compound, system, method, remark, Al 2p3/2 core-level binding energy relative to EF (calibrated against one experimental peak) [eV], Al 2p3/2 binding energy shift relative to the substrate peak [eV], Al 2p3/2 initial-state shift vs. the substrate line [eV], final-state term of ΔEB(Al 2p3/2) relative to the substrate peak [eV]
bare Al(111), "surface Al atom (bonded to 9 Al, and to Al of the adsorbate; level with the adsorbate-free surface's top heavy atom; one of 2 alike) beside the adsorbed product of the step AlHMe2 → AlMe2* + H*, coverage 0.91 per nm²", r²SCAN ΔSCF on r²SCAN+rVV10 geometries, "its lab check passed, but had no case like this; the product may have lower forms", 72.46, -0.19, -0.18, -0.01